First-principles data

| compound | symmetry | theory | remark | m$_{e}$* [m_0] |
|---|---|---|---|---|
| AgAlO$_{4}$Si | #82 | TASK | - | 0.51 |
| GaSc3AlN5 | P1 | DFT (LDA) | doubtful | 1.36 |